DFT results

compound; symmetry; system; experiment; method; remark; specific surface energy [J m-2]
t-zirconia; -; (100)-oriented surface, 3.6 Å film; ZrO2 (tetragonal, P42/nmc): mean surface energy 0.9 J/m² (nanostructure, surface enthalpy, nanocrystalline samples, area from XRD crystallite size, oxide melt solution calorimetry); r2SCAN+rVV10; doubtful: it includes the strain energy of another functional's geometry; 1.24
InAlP2; R3m; (11-20) surface, 8.0 Å film; -; PET-OMAD-S (machine-learned potential); -; 0.79
HfCoNiSi₂; C2/m; (010)-oriented surface, 7.4 Å film; -; r2SCAN; -; 2.59
CoNiSi₂; P2₁; (001)-oriented surface, 8.8 Å film; -; MACE-MPA-0 (machine-learned potential); -; 1.46
molybdenum; -; (111)-oriented surface, 4.5 Å film; Mo (Im-3m): mean surface energy 1.96 J/m² (at melting point); PET-MAD-S 1.6 (machine-learned potential); -; 3.26
AgCuIn₄; I422; (100)-oriented surface, 6.9 Å film; -; vdW-DF2; doubtful: it includes the strain energy of another functional's geometry; 0.18
Ga3AlN4; Cm; (010) surface, 4.7 Å film; -; LDA; -; 2.32
ordered Rb₀.₅K₀.₅Cl; P4/mmm; (110)-oriented surface, 19.7 Å film; -; PBE+D3; doubtful: it includes the strain energy of another functional's geometry; 0.20
HfSnO₄; Cmmm; (100)-oriented surface, 10.1 Å film; -; LDA; -; 1.32
rock-salt PbSe; Fm-3m; (110) surface, 11.0 Å film; -; PBE; -; 0.41
TaW₆; C2/m; (001)-oriented surface, 21.1 Å film; -; PBEsol; -; 4.10
TiAl₄; C2/m; (110)-oriented surface, 9.0 Å film; -; PBEsol; doubtful: it includes the strain energy of another functional's geometry; 1.47
ordered PbS₀.₇₅Se₀.₂₅; R3̄m; (112̄0)-oriented surface, 6.3 Å film; -; PBEsol; -; 0.63
Cd2ZnTe3; I-4m2; (100) surface, 6.7 Å film; -; PBEsol; -; 0.31
lithium thiophosphate; I4̄2m; (100)-oriented surface, 11.1 Å film; -; PW91; doubtful: it includes the strain energy of another functional's geometry; 0.52
Ni2AlSb; Pmn21; (100) surface, 7.7 Å film; -; PBE; -; 1.20
Pt; Fm-3m; (001) surface, 9.9 Å film; Pt (Fm-3m): mean surface energy 2.28 J/m² (at the melting point); PBEsol; doubtful: it includes the strain energy of another functional's geometry; 2.27
CuAl2-type Zr₂Ni; -; (101)-oriented surface, 6.1 Å film; -; PBE; -; 1.75
GaAlNAs; P3m1; (112̄0)-oriented surface, 5.4 Å film; -; PBE; -; 0.36
CdZnSSe; R3m; (112̄0)-oriented surface, 6.0 Å film; -; PBEsol; -; 0.36
alpha-quartz GeO2; P3221; (0001) surface, 7.6 Å film; -; PBE; doubtful: it includes the strain energy of another functional's geometry; 0.85
hcp hafnium; P6₃/mmc; (0001)-oriented surface, 12.6 Å film; -; PBE; -; 1.72
zinc blende gallium nitride; -; (110)-oriented surface, 6.4 Å film; -; LDA; -; 2.12
RbNaLi2O2; Pmn21; (100) surface, 6.9 Å film; -; SCAN; doubtful: it includes the strain energy of another functional's geometry; 0.58
ordered SnS₁.₅Se₀.₅; Imm2; (110)-oriented surface, 10.5 Å film; -; PW91; doubtful: it includes the strain energy of another functional's geometry; 0.30
β-MoB; Cmcm; (001) surface, 4.6 Å film; -; CHGNet 0.3.0 (machine-learned potential); -; 2.36
CoNiAl₂; I4/mmm; (100)-oriented surface, 8.1 Å film; -; PBE; -; 1.72
BaAsBr; Cc; (010)-oriented surface, 9.8 Å film; -; TPSS; doubtful: it includes the strain energy of another functional's geometry; -0.24
arsenopyrite-type cobalt diantimonide; -; (001)-oriented surface, 11.5 Å film; -; PBE; doubtful: it includes the strain energy of another functional's geometry; 0.81
magnesium phosphide; P3̄m1; (112̄0)-oriented surface, 8.3 Å film; -; r2SCAN; doubtful: it includes the strain energy of another functional's geometry; 0.96
Ga₂Al₃As₄Sb; R3m; (112̄0)-oriented surface, 6.1 Å film; -; PBE+D3; doubtful: it includes the strain energy of another functional's geometry; 0.83
auricupride (Cu₃Au); -; (111)-oriented surface, 8.6 Å film; -; PBEsol; -; 1.35